Calculated properties

We ran HSE06@PBE on the (001) face of Na3AsS4 (I-43m, #217) (17.5 Å thick layer) and found that its electron affinity is 3.98 eV. When the (001) surface of MgGeO2 (Pnma) (5.0 Å film) is calculated with PBE0@PBE, the electron affinity is 2.33 eV. When the (110) face of InAl2N3 (Cmc21, #36) (4.9 Å thick layer) is calculated with PW91, the electron affinity is 3.86 eV. We ran r²SCAN on a neutral S vacancy (V_S) (site 1 of 3) in a sheet of ordered WSe0.25S1.75 (supercell of 36 atoms) (remark: doubtful) and found that its electron affinity is 4.52 eV. We ran HSE03 on a nanosheet of ordered GeS0.5Se0.5 and found that its electron affinity is 3.13 eV. When the (11-20) face of KCaCO3F (P-6m2, #187) (12.9 Å thick layer) is calculated with vdW-DF2, the electron affinity is 2.04 eV. When the (010) face of ordered Hf0.5Zr0.5O2 (Pc, #7) (15.0 Å thick layer) is calculated with HSE06@PBE, the electron affinity is 2.84 eV. When the (001) face of B1 LiCl (12.8 Å thick layer) is calculated with HSE06@PBE, the electron affinity is 0.91 eV. We ran r²SCAN on the (10-10) surface of wurtzite HgS (P63mc) (14.4 Å film) and found that its electron affinity is 5.20 eV. We ran GGA-PBEsol on the (11-20) face of InF3 (R-3c, #167) (8.1 Å thick layer) and found that its electron affinity is 6.46 eV. We ran HSEsol on a sheet of ZnAl2P2I2 (remark: doubtful) and found that its electron affinity is 3.25 eV. We ran GGA-PBE on the (11-20) face of In2GaAl2Sb5 (R3m, #160) (6.8 Å thick layer) and found that its electron affinity is 4.53 eV. When the (11-20) face of Cd5S3SeTe (R3m, #160) (4.2 Å thick layer) is calculated with GGA-PBEsol, the electron affinity is 3.74 eV. When a nanosheet of ordered HfSe0.75S1.25 (Cm, #8) (layer count 1) is calculated with r²SCAN+rVV10, the electron affinity is 5.19 eV. When the (100) face of CrNbO4 (I-4m2, #119) (3.9 Å thick layer) is calculated with GGA-PBEsol, the electron affinity is 4.60 eV. We ran GGA-PBEsol on a nanosheet of WS2 and found that its electron affinity is 3.92 eV.